Q: What does optPBE-vdW give for SnNb (P2_13, cubic)?
A: The formation enthalpy is -0.04 eV/atom.